Al on Si's site next to N on O's site in ZrSiO4 (space group I41/amd) (charge +3, spin 1/2, about C1 symmetry, nucleus: O with 1 Si at 1.63 Å and 2 Zr at 2.16 to 2.23 Å, 3.17 Å from the atom with the most spin) was studied in DD-PBE0 on HSE06 geometries, where its ¹⁷O hyperfine coupling (A_xx + A_yy + A_zz)/3 equals -1.25 MHz, its anisotropic ¹⁷O hyperfine coupling constant b (A∥ = a + 2b) equals -0.96 MHz, its C_Q(¹⁷O) equals -2.40 MHz and its net unpaired spin inside the atomic Voronoi polyhedron equals 0.005 electrons.

Cr incorporated on the La sublattice (CrLa) in hexagonal La2O3 (space group P-3m1, #164) (charge 0, spin 3/2, about Cs symmetry, nucleus: O with 1 Cr at 1.86 Å and 3 La at 2.37 to 2.39 Å, 1.86 Å from the atom with the most spin) was studied in PBEsol on HSE06 geometries, where its ¹⁷O hyperfine coupling (A_xx + A_yy + A_zz)/3 equals 1.32 MHz, its anisotropic ¹⁷O hyperfine coupling constant b (A∥ = a + 2b) equals 3.71 MHz, its C_Q(¹⁷O) equals -3.52 MHz and its net unpaired spin inside the atomic Voronoi polyhedron equals 0.054 electrons.

Hf on In's site next to Zn on Ga's site in InGaZnO4 (space group P2/m) (Ga and Zn ordered in rows, charge +1, spin 1/2, on the In site with 6 O at a mean 2.19 Å, about Cs symmetry, nucleus: O with 1 Ga at 1.95 Å and 3 In at 2.18 to 2.25 Å, 2.69 Å from the atom with the most spin) was studied in DD-PBE0 on HSE06 geometries, where its ¹⁷O hyperfine coupling (A_xx + A_yy + A_zz)/3 equals -3.28 MHz, its anisotropic ¹⁷O hyperfine coupling constant b (A∥ = a + 2b) equals -6.27 MHz, its C_Q(¹⁷O) equals -1.66 MHz and its net unpaired spin inside the atomic Voronoi polyhedron equals 0.033 electrons.

Mn incorporated on the Hf sublattice (MnHf) in hafnon (HfSiO4) (charge +2, spin 5/2, about Cs symmetry, nucleus: O with 1 Si at 1.66 Å, 1 Mn at 1.85 Å and 1 Hf at 2.21 Å, 1.85 Å from the atom with the most spin) was studied in DD-PBE0 on HSE06 geometries, where its ¹⁷O hyperfine coupling (A_xx + A_yy + A_zz)/3 equals 1.13 MHz, its anisotropic ¹⁷O hyperfine coupling constant b (A∥ = a + 2b) equals 3.90 MHz and its net unpaired spin inside the atomic Voronoi polyhedron equals -0.059 electrons.

The N-Mg pair (NO–MgAl) in θ-Al2O3 (space group C2/m, #12) (charge +1, spin 1/2, on the O site with 3 Al at a mean 1.83 Å and the Al site with 6 O at a mean 1.93 Å, about C1 symmetry, nucleus: O with 3 Al at 1.78 to 2.02 Å and 1 Mg at 2.02 Å, 3.08 Å from the atom with the most spin) was studied in PBEsol on HSE06 geometries, where its ¹⁷O hyperfine coupling (A_xx + A_yy + A_zz)/3 equals -2.45 MHz, its anisotropic ¹⁷O hyperfine coupling constant b (A∥ = a + 2b) equals -2.39 MHz, its C_Q(¹⁷O) equals 2.31 MHz and its net unpaired spin inside the atomic Voronoi polyhedron equals 0.014 electrons.

K incorporated on the Ga sublattice (KGa) in monoclinic Ga2O3 (charge +1, spin 3/2, on the Ga site with 4 O at a mean 1.84 Å, about C1 symmetry, nucleus: O with 3 Ga at 1.86 to 1.99 Å, 5.31 Å from the atom with the most spin) was studied in HSE06 (remark: a lower, rearranged state exists), where its ¹⁷O hyperfine coupling (A_xx + A_yy + A_zz)/3 equals -13.9 MHz, its anisotropic ¹⁷O hyperfine coupling constant b (A∥ = a + 2b) equals -16.8 MHz, its C_Q(¹⁷O) equals 2.71 MHz, its quadrupolar asymmetry parameter η_Q equals 0.53, its net unpaired spin inside the atomic Voronoi polyhedron equals 0.299 electrons and its N_s↑ − N_s↓ in the atom's PAW sphere equals 0.007 electrons.

Si on Zr's site next to Ta on Zr's site in monoclinic ZrO2 (space group P21/c) (charge 0, spin 1/2, about C1 symmetry, nucleus: O with 1 Si at 1.67 Å and 2 Zr at 2.12 to 2.20 Å, 1.67 Å from the atom with the most spin) was studied in PBEsol on HSE06 geometries (remark: this charge is never the stable one), where its ¹⁷O hyperfine coupling (A_xx + A_yy + A_zz)/3 equals -44.9 MHz, its anisotropic ¹⁷O hyperfine coupling constant b (A∥ = a + 2b) equals -8.69 MHz, its C_Q(¹⁷O) equals -2.63 MHz and its net unpaired spin inside the atomic Voronoi polyhedron equals 0.055 electrons.

Within PBEsol on HSE06 geometries, the Hf-Hf pair (HfGe–HfGe) in alpha-quartz GeO2 (space group P3121, #152) (charge +1, spin 1/2, about C1 symmetry, nucleus: O with 2 Hf at 2.09 to 2.13 Å, with the most spin) (remark: a lower, rearranged state exists) is found to have a ¹⁷O hyperfine coupling (A_xx + A_yy + A_zz)/3 of -23.1 MHz, an anisotropic ¹⁷O hyperfine coupling constant b (A∥ = a + 2b) of -96.2 MHz, a C_Q(¹⁷O) of -10.6 MHz and a net unpaired spin inside the atomic Voronoi polyhedron of 0.667 electrons.

Within DD-PBE0 on HSE06 geometries, Se on O's site in monoclinic HfO2 (space group P21/c) (charge +3, spin 1/2, on the O site with 3 Hf at a mean 2.08 Å, about C1 symmetry, nucleus: O with 4 Hf at 2.11 to 2.27 Å, 2.89 Å from the atom with the most spin) (remark: this charge is never the stable one) is found to have a ¹⁷O hyperfine coupling (A_xx + A_yy + A_zz)/3 of -7.98 MHz, an anisotropic ¹⁷O hyperfine coupling constant b (A∥ = a + 2b) of -3.08 MHz, a C_Q(¹⁷O) of -0.99 MHz and a net unpaired spin inside the atomic Voronoi polyhedron of 0.020 electrons.

Within PBEsol on HSE06 geometries, the Sn-O pair (SnGa–OAs) in zinc blende GaAs (space group F-43m, #216) (charge +1, spin 1/2, about C3v symmetry, nucleus: O with 3 Ga at 2.02 to 2.03 Å, part of the defect, 2.97 Å from the atom with the most spin) (remark: this charge is never the stable one) is found to have a ¹⁷O hyperfine coupling (A_xx + A_yy + A_zz)/3 of -80.0 MHz, an anisotropic ¹⁷O hyperfine coupling constant b (A∥ = a + 2b) of -8.91 MHz, a C_Q(¹⁷O) of 5.99 MHz and a net unpaired spin inside the atomic Voronoi polyhedron of 0.092 electrons.

Within HSE06, Mg on Ti's site next to interstitial H in anatase TiO2 (space group I41/amd) (charge 0, spin 1/2, about Cs symmetry, nucleus: O with 3 Ti at 1.91 to 2.00 Å, 2.7 Å from the atom with the most spin, mean of 2 alike) (remark: this charge is never the stable one) is found to have a ¹⁷O hyperfine coupling (A_xx + A_yy + A_zz)/3 of -9.33 MHz, an anisotropic ¹⁷O hyperfine coupling constant b (A∥ = a + 2b) of -6.34 MHz, a C_Q(¹⁷O) of -1.17 MHz, a quadrupolar asymmetry parameter η_Q of 0.76, a net unpaired spin inside the atomic Voronoi polyhedron of 0.036 electrons and a N_s↑ − N_s↓ in the atom's PAW sphere of 0.001 electrons.

Within PBEsol on HSE06 geometries, Cr incorporated on the Mg sublattice (CrMg) in rock salt MgO (charge +2, spin 1, about C2h symmetry, nucleus: O with 1 Cr at 1.92 Å and 5 Mg at 2.14 to 2.35 Å, 1.92 Å from the atom with the most spin, mean of 4 alike) is found to have a ¹⁷O hyperfine coupling (A_xx + A_yy + A_zz)/3 of 0.84 MHz, an anisotropic ¹⁷O hyperfine coupling constant b (A∥ = a + 2b) of -3.93 MHz, a C_Q(¹⁷O) of -2.28 MHz and a net unpaired spin inside the atomic Voronoi polyhedron of 0.004 electrons.

Os incorporated on the In sublattice (OsIn) in bixbyite In2O3 (charge +1, spin 1, on the In site with 6 O at a mean 2.18 Å, about Ci symmetry, nucleus: O with 1 Os at 2.05 Å and 3 In at 2.19 to 2.26 Å, 2.05 Å from the atom with the most spin, mean of 2 alike) was studied in DD-PBE0 on HSE06 geometries, where its ¹⁷O hyperfine coupling (A_xx + A_yy + A_zz)/3 equals 0.33 MHz, its anisotropic ¹⁷O hyperfine coupling constant b (A∥ = a + 2b) equals -2.55 MHz, its C_Q(¹⁷O) equals -3.22 MHz and its net unpaired spin inside the atomic Voronoi polyhedron equals 0.034 electrons.

The Ge-Ge pair (GeY–GeY) in bixbyite Y2O3 (charge -1, spin 1/2, on the Y site with 6 O at a mean 2.28 Å and the Y site with 6 O at a mean 2.28 Å, about C1 symmetry, nucleus: O with 1 Ge at 1.87 Å and 3 Y at 2.36 to 2.45 Å, 1.87 Å from the atom with the most spin) was studied in DD-PBE0 on HSE06 geometries (remark: this charge is never the stable one), where its ¹⁷O hyperfine coupling (A_xx + A_yy + A_zz)/3 equals -74.1 MHz, its anisotropic ¹⁷O hyperfine coupling constant b (A∥ = a + 2b) equals -17.3 MHz, its C_Q(¹⁷O) equals -4.43 MHz and its net unpaired spin inside the atomic Voronoi polyhedron equals 0.107 electrons.

Within PBEsol on HSE06 geometries, Al on Si's site next to interstitial Na in α-quartz SiO2 (space group P3221) (charge -1, spin 1/2, about C1 symmetry, nucleus: O with 2 Si at 1.59 to 1.71 Å, 1.71 Å from the atom with the most spin) (remark: this charge is never the stable one) is found to have a ¹⁷O hyperfine coupling (A_xx + A_yy + A_zz)/3 of -140 MHz, an anisotropic ¹⁷O hyperfine coupling constant b (A∥ = a + 2b) of -13.2 MHz, a C_Q(¹⁷O) of -4.12 MHz and a net unpaired spin inside the atomic Voronoi polyhedron of 0.109 electrons.

Cr incorporated on the Hf sublattice (CrHf) in HfZrO4 (space group Pc, #7) (polar orthorhombic phase, Hf and Zr in alternate (001) planes, charge +1, spin 1/2, about C1 symmetry, nucleus: O with 1 Cr at 1.61 Å, 1 Hf at 2.61 Å and 1 Zr at 2.70 Å, 1.61 Å from the atom with the most spin) was studied in r2SCAN on HSE06 geometries (remark: may be spin-contaminated; in a test radical the isotropic part was over 25% off the all-electron value), where its ¹⁷O hyperfine coupling (A_xx + A_yy + A_zz)/3 equals 18.3 MHz and its anisotropic ¹⁷O hyperfine coupling constant b (A∥ = a + 2b) equals -8.38 MHz.